DFT results

optB88-vdW gives Ag₂SI₄ (I4/m, no. 87) a bulk modulus of 17 GPa.
DFT-r2SCAN predicts that Sn₂Zn₄AuCuCa₂ (Amm2, no. 38) has a bulk modulus of 68 GPa.
DFT-PBEsol predicts that SnSi3O8 (C2/m) has a bulk modulus of 264 GPa.
PET-OMat-S (machine-learned potential) predicts that In2Ga2P3Sb (Cmm2) has a bulk modulus of 57 GPa.
PET-OMat-S (machine-learned potential) gives Mn₄Ni₃Co (Im-3m, no. 229) a bulk modulus of 164 GPa.
MACE-MPA-0 (machine-learned potential) gives SnAu₂Sb (R-3m, no. 166) a bulk modulus of 64 GPa.
DFT-PBEsol predicts that LuCuO2 (R-3m) has a bulk modulus of 135 GPa.
PET-OMat-S (machine-learned potential) predicts that CuCd₂MgO₄ (R3m, no. 160) has a bulk modulus of 99 GPa.
PET-MAD-S 1.6 (machine-learned potential) gives CoAuS₂ (P6₃/mmc, no. 194) a bulk modulus of 109 GPa.
DFT (LDA) gives Y₂SbAs (P4/mmm, no. 123) a bulk modulus of 77 GPa.
PET-OMAD-S (machine-learned potential) predicts that Al₂Cs₂Sb₂S (C2/m, no. 12) has a bulk modulus of 22 GPa.
DFT-PBEsol gives Al₂Ti₂Zr (P4/mbm, no. 127) a bulk modulus of 116 GPa.
SevenNet-l3i5 (machine-learned potential) predicts that BaAgN2 (P4/mmm) has a bulk modulus of 64 GPa.
PET-OMat-S (machine-learned potential) gives Ni₂AlCu₃O₆ (C2/m, no. 12) a bulk modulus of 140 GPa.
MACE-MPA-0 (machine-learned potential) predicts that InGa₅NPBi₄ (Pmm2, no. 25) has a bulk modulus of 48 GPa.
DFT-PBEsol predicts that SnInAg₂Ba (I-4m2, no. 119) has a bulk modulus of 54 GPa.